{"compound": "CaHgSi", "space_group": "Cmcm, no. 63", "method": "r2SCAN", "interband contribution to ε2 at 3 eV": 13, "interband contribution to ε2 at 5 eV": 5.9}
{"compound": "CaRhB4", "space_group": "Cmmm, no. 65", "method": "r2SCAN", "interband contribution to ε2 at 0.5 eV": 11, "interband contribution to ε2 at 0.75 eV": 6.5, "interband contribution to ε2 at 1 eV": 6.7, "interband contribution to ε2 at 1.25 eV": 12, "interband contribution to ε2 at 1.5 eV": 17, "interband contribution to ε2 at 2 eV": 14}
{"compound": "BaAu8Bi3", "space_group": "P3m1, no. 156", "method": "r2SCAN", "interband contribution to ε2 at 0.5 eV": 53, "interband contribution to ε2 at 0.75 eV": 56, "interband contribution to ε2 at 1 eV": 55, "interband contribution to ε2 at 1.25 eV": 42, "interband contribution to ε2 at 1.5 eV": 37, "interband contribution to ε2 at 2 eV": 25}
{"compound": "BiSn4Te5", "space_group": "I4/m", "method": "r²SCAN+rVV10", "interband contribution to ε2 at 0.5 eV": 59, "interband contribution to ε2 at 0.75 eV": 33, "interband contribution to ε2 at 1 eV": 38, "interband contribution to ε2 at 1.25 eV": 44, "interband contribution to ε2 at 1.5 eV": 74, "interband contribution to ε2 at 2 eV": 33}